DFT results

Compound	System	Method	Remark	Stable charge with the Fermi level at the VBM of Si [e]	Stable charge with the Fermi level at the CBM of Si [e]
H interstitial near the interfaces of ZrO<sub>2</sub> on SiO<sub>2</sub> on Si(001)	2.7 Å into the amorphous SiO2 from interface 3, the second interface of SiO2 with ZrO2, bonded to 1 O at charge +1, bonded to 1 Si at charge -1	TASK	one site in one model; shallow levels aren't counted	1	-1
interstitial H near the interface of HfO2/SiO2 on Si(001)	1.3 Å into the amorphous HfO2 from interface 3, the second interface of SiO2 with HfO2, bonded to 1 O at charge +1, bonded to 2 Hf at charge -1	DFT-r2SCAN	one site in one model; shallow levels aren't counted; includes a wider rearrangement of the stack	1	-1